Computed values

low quartz (SiO2), Si-site Os, total magnetization (μB): 2 for q = -2, 3 for q = -3
functional: r2SCAN meta-GGA
remark: an unsure charge correction; this method missed its lab check
ε(3−/2−) − Ev: 6.39 eV
Ec − ε(3−/2−): 0.22 eV

O on Se's site in free-standing monolayer GeSe (puckered)
functional: r2SCAN+rVV10
remark: one charge is never the lowest in HSE06 (negative U); such values missed their lab check
ε(1−/0) − Ev: 1.78 eV
Ec − ε(1−/0): -0.17 eV
ε(0/-1) vs. vacuum: -3.21 eV

W-substitutional Pd in freestanding ML 2H-WS2
functional: r2SCAN+rVV10
remark: an unsure charge correction; such values missed their lab check
ε(2−/1−) − Ev: 2.51 eV
Ec − ε(2−/1−): -0.53 eV
ε(-1/-2) vs. vacuum: -3.45 eV

4H-SiC, interstitial H atom neighboring a native C interstitial, lowest-energy configuration for each charge state
functional: r2SCAN meta-GGA
remark: not checked against measurements
ε(0/1+) − Ev: 0.89 eV
pressure derivative of the (+1/0) level position above the valence-band maximum: 6 meV/GPa
pressure coefficient of EC − ε(+1/0): -4 meV/GPa

Al7BN8 [Cm, #8], interstitial O atom, ordered phase of the alloy
functional: DD-RSH-CAM
remark: a lower state may be missing; the guest may have taken a host atom's site; this method missed its lab check
ε(1+/2+) − Ev: 1.61 eV
Ec − ε(1+/2+): 4.31 eV
ε(0/1+) − Ev: 2.44 eV
Ec − ε(0/1+): 3.48 eV
ε(2−/0) − Ev: 3.69 eV
Ec − ε(2−/0): 2.22 eV

diamond (C), Ge–vacancy pair, total magnetization (μB): 2 for q = 0, 1 for q = -1
functional: HSE06 hybrid DFT
ε(1−/0) − Ev: 1.93 eV
Ec − ε(1−/0): 3.37 eV

InP, interstitial W atom
functional: r2SCAN+rVV10 with HSE06 band edges
remark: a lower state may be missing; spin-orbit coupling matters here, and is left out; less sure for a partly filled d or f shell; a charge may not be stable; an unsure finite-size correction
ε(3+/4+) − Ev: 0.22 eV
Ec − ε(3+/4+): 1.19 eV

rutile GeO2 [P42/mnm, #136], Ge-site Al
functional: HSE06 hybrid DFT
remark: the host's gap may be too narrow; not checked against measurements
ε(1−/0) − Ev: 0.24 eV
Ec − ε(1−/0): 3.57 eV